DFT results

Compound; Space group; System; Theory; Remark; Result
Nd3CuAl5; Pmma, orthorhombic; -; DFT-r2SCAN; 4f moments left out; net magnetic moment μ 0.00 μB/atom
RbZnF3; P63/mmc; ion: Zn, by: vacancy, directions: 1; r2SCAN (on a learned potential's structures, which DFT didn't relax again where its forces were small, with any size correction from that potential's own relaxations); -; E_m(V_Zn) 0.68 eV
wurtzite silicon carbide; -; -; the study of doping limits (r2SCAN, against HSE06's band edges); -; "p-type dopability limit above the valence band edge -0.64 eV; n-type doping limit below the CBM -1.16 eV"
CdI2-type hafnium ditelluride; -; -; r2SCAN+rVV10; -; "interlayer slip barrier per unit area 3.06 meV Å⁻²; interlayer slip barrier (harder-to-shear interface if there are two) 3.06 meV Å⁻²"